CsCl-type ZrZn was studied in r²SCAN+SOC, where its calculated band gap equals 0.0 eV. Within r²SCAN+SOC, Cu3Au-type MnNi3 is found to have a calculated band gap of 0.0 eV. As measured, it has a band gap of 0 eV (ordered fcc, metallic, no gap). Within HSEsol, SrCaPb2TeS3 (Pm, No. 6) is found to have a calculated band gap of 2.1 eV. Within HSEsol, BeLi2Cl4 (I-42m, No. 121) (using the BeLi2Br4 cell parameters) is found to have a calculated band gap of 6.9 eV.